## low-density non-crystalline InGaZnO$_4$ (mass density 5.53 g/cm³), Ga atom (bonded to 4 O; 3.21 Å from the defect) at an O vacancy (charge +2; the missing O was bonded to 1 In, 1 Ga and 2 Zn; nearest metals Ga at 2.4 Å, In at 2.5 Å, Zn at 2.5 Å, Zn at 2.8 Å and Ga at 3.2 Å)
r²SCAN results
remark: such values missed their lab check; a learned potential made the glass
quadrupole coupling C_Q of ⁷¹Ga: 15.0 MHz
field-gradient asymmetry η: 0.62

## the gas-phase dissociative ionization e⁻ + Zr(OMe) → Zr + OCH3⁺ (rearranged) + 2 e⁻
B2GP-PLYP-D3(BJ)//ωB97X-D3(BJ) results
remark: not checked against measurements; spin-contaminated; an atom's spin-orbit lowering may be too small
thermochemical threshold energy at 0 K: 12.00 eV

## 4H-SiC (P63mc), Cl on C's site next to interstitial O, 4H polytype, charge 0, spin 1/2, on the quasi-cubic site of C, about Cs symmetry, nucleus: Si with 4 C at 1.87 to 1.89 Å, 4.83 Å from the atom with the most spin, mean of 2 alike
r2SCAN on HSE06 geometries results
net spin on the atom (in its Voronoi cell): 0.010 electrons

## non-crystalline SiBCN with 8 atom % H (represented by Si$_{28}$B$_{24}$N$_{54}$C$_8$H$_{10}$), reaction Si-C + HF → Si-F + H-C of one molecule with one Si-C bond, at one 1.9 Å bond picked for a low transition state, with the attacked Si bonded to 3 N and 1 C, and the leaving C to 2 B and 2 Si at angles of 91°, 109° and 118° to the bond
PBE0-D3(BJ) on r2SCAN+rVV10 geometries results
remark: the same calculation in r2SCAN+rVV10 missed its lab check on reaction energies; the glass is a bond-switching model; this glass's gap and easiest reactions may be those of defects; the molecule splits at another bond first; the attacked bond doesn't fully break
reaction energy (from the free gas and the empty glass, negative if favourable): 0.11 eV

## CH$_2$CHCHCHO adsorbate on Ru(0001)
rev-vdW-DF2 results
remark: this method missed its lab check
formation energy (against CH4(g), H2O(g) and H2(g)): 2.81 eV

## one Bi atom on free-standing monolayer 1H-MoS2 with two neighbouring empty S columns, at the transition state for passing through
r2SCAN+rVV10 results
distance from the sheet's mid-plane: 0.01 Å
Bader charge of Bi: -0.21 e
Hirshfeld moment of Bi: 0.02 μB
net spin moment: 1 μB
shortest Bi-Mo distance: 2.55 Å
deformation energy of the sheet: 4.35 eV

## gaseous Rh(Me-amd)(cod), Me-amd: N,N'-dimethylacetamidinato, cod: 1,5-cyclooctadiene
PBE0-D3(BJ) results
dipole moment: 1.77 D
HOMO energy: -5.46 eV
calculated HOMO-LUMO gap: 5.01 eV
zero-point energy: 825.0 kJ/mol
standard entropy at 298 K: 537 J/(mol K)
harmonic wavenumber of the strongest infrared band: 1575 cm-1

## Ir(100) with one top-layer Ir atom replaced by P, P relaxes off the site
rev-vdW-DF2 results
remark: the real surface reconstructs, unlike this one
height of P above the clean surface's top atoms: 1.20 Å
displacement of P from the lattice site: 2.24 Å
distance from P to the nearest Ir: 2.28 Å
Bader charge of P: 0.18 e
largest displacement of a host atom: 0.08 Å

## Pca2_1 HfO$_2$ (111) slab in vacuum (5 cation layers), polar axis c, with 4 H2O taken up on each face per 45 Å² cell
r2SCAN+rVV10 results
remark: not checked against measurements
mean cation Bader charge in cation layer 1 (counted from the polarization's positive face): 2.66 e
mean cation Bader charge in cation layer 2 (counted from the polarization's positive face): 2.66 e
mean cation Bader charge in cation layer 3 (counted from the polarization's positive face): 2.66 e
mean cation Bader charge in cation layer 4 (counted from the polarization's positive face): 2.67 e
mean cation Bader charge in cation layer 5 (counted from the polarization's positive face): 2.67 e

## Ag on Ru's site in amorphous Ru80P20, mean over sites
RPBE on r2SCAN geometries results
remark: the same calculation in r2SCAN missed its lab check; a learned potential made the glass; sites were chosen for an easy hop of the host's atom
activation energy of the vacancy hop relative to Ru's own (barrier difference less binding): -0.78 eV

## HI on unpassivated, bare W(110), coverage 0.88 per nm², intact
r2SCAN+rVV10 results
remark: this method missed its lab check; at best metastable, as a reacted form is lower in r2SCAN+rVV10
adsorption energy (negative if bound): -0.98 eV

## threefold-coordinated N with a dangling bond (bonded to three Ga) near the SiO$_2$/GaN(1$\bar{1}$00) interface, 0.9 Å into the GaN from interface 2
HISS results
remark: one site in one model; shallow levels aren't counted
stable charge with the Fermi level at the VBM of GaN: 0.00 e
stable charge with the Fermi level at the CBM of GaN: -1 e

## bare tungsten(110) versus amorphous HfO$_2$, OH coverage 6.7 nm⁻², initial uptake of tetrakis(dimethylamido)hafnium after the inhibitor 3-hexyne (100 Pa; a layer with a one-molecule gap in each cell wherever it stays), precursor at 10 Pa
transition-state theory on rev-vdW-DF2//r2SCAN+rVV10 (no better than guessing on published processes) results
remark: this method missed its lab check on sticking probabilities; first steps on ideal surfaces, not a film's selectivity; one patch of a glass that a learned potential made; this approach missed its lab check on selectivity; uptake on W(110) is rough
log10 of the uptake rate on W(110) over that on HfO2 (150 °C): -10.4
log10 of the uptake rate on W(110) over that on HfO2 (250 °C): -10.5
log10 of the uptake rate on W(110) over that on HfO2 (350 °C): -10.3

## gaseous WCl4S in the saturated vapor over solid W4Cl16S4, molecular crystal, space group P21/c, 2 formula units per primitive cell
PBE0-D4//rev-vdW-DF2 results
remark: the same calculation in rev-vdW-DF2 missed its lab check on differences between like compounds; melting and decomposition are ignored
mole fraction (at the temperature where the vapor pressure is 1 Torr): 1

## clean Mo(110), C atom (in C6H5CoO; bonded to H, 2 C and Co; one of 5 alike) of the adsorbed product of the step CoCp(CO)2 → Co(C5H5)(CO)* + CO*, coverage 0.89 per nm²
PBEsol ΔSCF on r2SCAN+rVV10 geometries results
remark: not checked against measurements; the product may have lower forms
core-level C 1s binding-energy shift (relative to C bonded to H, 2 C and Co in gaseous CoCp(CO)2, after adding the adsorbate-free surface's work function): -1.43 eV

## Si-I, complex of substitutional platinum and interstitial oxygen ($\mathrm{Pt_{Si}}$–$\mathrm{O_{i}}$), charge +1, spin 1/2, about Cs symmetry, nucleus: Si with 4 Si at 2.35 to 2.37 Å, 6.03 Å from the atom with the most spin, mean of 2 alike
HSE06 results
remark: probably depends on the cell's size; the isotropic part lacks core polarization
isotropic ²⁹Si hyperfine coupling a: -7.67 MHz
axial ²⁹Si hyperfine coupling b (A∥ = a + 2b): -2.80 MHz

## amorphous In-Ga-Zn oxide (In:Ga:Zn = 1:1:2), In atom (bonded to 5 O and 1 H; to 6 O without the defect; 1.99 Å from the defect) at an O vacancy holding one H (charge +1; as H on metal; the missing O was bonded to 2 In and 2 Zn; nearest metals Zn at 1.8 Å, In at 2.1 Å, In at 2.3 Å, Zn at 2.5 Å and In at 3.1 Å)
LAK on r2SCAN geometries results
remark: such values missed their lab check, which had only other elements; a learned potential made the glass; the sign means little, as η is near 1
quadrupole coupling C_Q of ¹¹⁵In: -136 MHz

## Ti(NH)Cl* → TiNCl* + H* on N/Ti-terminated TiN(100)
harmonic transition-state theory on r2SCAN+rVV10//rev-vdW-DF2 results
remark: the same calculation in rev-vdW-DF2 missed its lab check on barriers; the barrier may be too low, as DFT didn't follow the whole path
log10 of the forward rate constant in s⁻¹ (200 °C): 3.5
log10 of the forward rate constant in s⁻¹ (300 °C): 5.0
log10 of the forward rate constant in s⁻¹ (400 °C): 6.1
log10 of the backward rate constant in s⁻¹ (300 °C, per site at unit coverages): 10.9

## HfZrO4 (Pc), N on O's site, polar orthorhombic phase, Hf and Zr in alternate (001) planes, charge +2, spin 1/2, on the O site with 2 Hf and 1 Zr at a mean 2.11 Å, about C1 symmetry, nucleus: Zr with 7 O at 2.02 to 2.45 Å, 3.25 Å from the atom with the most spin
PBEsol on HSE06 geometries results
remark: the isotropic part lacks core polarization
axial ⁹¹Zr hyperfine coupling b (A∥ = a + 2b): -2.74 MHz

## an O vacancy holding one H in amorphous In-Ga-Zn oxide (In:Ga:Zn = 1:4:1), charge -1, with H bonded to Ga at 1.53 Å, and 2.55 Å from the nearest O
r²SCAN results
remark: a learned potential made the glass; this method's wavenumbers just missed their lab check
highest harmonic wavenumber of H: 2038 cm-1
Bader charge of H: -0.41 e

## dissociation of adsorbed HCOO into adsorbed CO$_2$ and H on CO-precovered Rh(111) (6.0 CO per nm²), 1.01 nm² cell
harmonic transition-state theory on r2SCAN+rVV10//rev-vdW-DF2 results
remark: the same calculation in rev-vdW-DF2 missed its lab check on clean surfaces' barriers; the barrier may be too high, as the path starts above the reactants' lowest state; the slab's lower magnetic state isn't used
log10 of the forward rate constant in s⁻¹ (200 °C): 1.8
log10 of the forward rate constant in s⁻¹ (300 °C): 4.0
log10 of the forward rate constant in s⁻¹ (400 °C): 5.5
log10 of the backward rate constant in s⁻¹ (300 °C, per site at unit coverages): 2.0

## the gas-phase reaction Ni(CH2CHCH2)2 → Ni + CH2CHCH2CH2CHCH2
r2SCAN+rVV10//PBE0-D3(BJ) results
remark: the same calculation in ωB97M-V missed its lab check on main-group barriers; the saddle lies below the separated products; the products need a change of spin
activation enthalpy at 298 K (one step): 131.3 kJ/mol

## SiH$_2$N(CH$_3$)$_2$* dissociation to N(CH$_3$)$_2$* and SiH$_2$* on the silicon-terminated (021) surface of C49-phase TiSi$_2$ (a < c < b setting)
optB88-vdW//rev-vdW-DF2 results
remark: not checked against measurements
reaction energy (each species adsorbed separately): -0.32 eV

## Sc atom dissolved interstitially in amorphous Si$_3$N$_4$, charge +1, Fermi level at mid-gap, mean over cells' lowest sites
r²SCAN results
remark: not checked against measurements; a learned potential made the glass; the guest binds to a flaw of the glass in some cells; the glass settled further in some cells
solution energy (against bulk Sc): -1.94 eV
solution energy (against a free Sc atom): -5.95 eV